DFT results

RS-DDH predicts that 4H-zinc(II) selenide [P63mc, no. 186] (initialized in form 2 of P63mc) has a theoretical lowest direct band-gap energy E_dir of 2.527 eV. Measurements on ZnSe (cubic, F-43m) find a band gap of 2.67 eV (300 K).
HSEsol gives lead zinc oxide (PbZn2O3) [Immm, no. 71] a theoretical lowest direct band-gap energy E_dir of 2.808 eV, a reciprocal of the direction-averaged inverse hole effective mass of 0.676 m₀, a Voigt–Reuss–Hill shear modulus of 54.16 GPa, a Hill-averaged Young's modulus of 144.8 GPa, a Poisson's ratio from the Hill-averaged bulk and shear moduli of 0.337 and a polycrystalline longitudinal sound velocity of 5.024 km/s.
hybrid DFT (HSE06) predicts that ordered Cd0.5Zn0.5O [P3m1, no. 156] (+1% uniaxial deformation along [1-100]) has a theoretical lowest direct band-gap energy E_dir of 1.285 eV.
DFT (r2SCAN) predicts that ordered In0.4Al0.6As0.6Sb0.4 [Imm2, no. 44] (ε_biax = +0.5% in the (001) plane) has a theoretical lowest direct band-gap energy E_dir of 0.764 eV.